YbCo2Ge2 in I4/mmm | r²SCAN | ε″ (interband, 3 eV) 12 | ε″ (interband, 5 eV) 6.7
Ca3Au2Bi2 in Cmmm | r2SCAN+rVV10 | cell volume per atom 26.4 Å^3/atom